DFT results

Compound	Space group	System	Method	Result
ScAl7N8	Cm	Ti_Al, ordered alloy, Wyckoff position 2a, coordinated by 4 N at an average distance of 1.91 Å	DD-RSH-CAM	distance between Ti and its nearest neighbor N in the +1 charge state 1.88 Å; Ti off-site displacement, q = +1 0.04 Å; distance between Ti and its nearest neighbor N in the 0 charge state 1.98 Å; Ti off-site displacement, q = 0 0.14 Å; distance between Ti and its nearest neighbor N in the -1 charge state 2.01 Å; Ti off-site displacement, q = -1 0.19 Å
GaAl7N8	Cm	Ti_Al, ordered alloy, Wyckoff position 4b, coordinated by 4 N at an average distance of 1.89 Å	HSE06 hybrid DFT	distance between Ti and its nearest neighbor N in the +1 charge state 1.90 Å; Ti off-site displacement, q = +1 0.03 Å; distance between Ti and its nearest neighbor N in the 0 charge state 1.95 Å; Ti off-site displacement, q = 0 0.10 Å; distance between Ti and its nearest neighbor N in the -1 charge state 2.05 Å; Ti off-site displacement, q = -1 0.21 Å
AlN	-	Ti_i	r2SCAN meta-GGA	distance between Ti and its nearest neighbor N in the +4 charge state 1.83 Å; distance between Ti and its nearest neighbor N in the +3 charge state 1.85 Å; distance between Ti and its nearest neighbor N in the +2 charge state 2.01 Å; distance between Ti and its nearest neighbor N in the +1 charge state 2.12 Å; distance between Ti and its nearest neighbor N in the 0 charge state 2.15 Å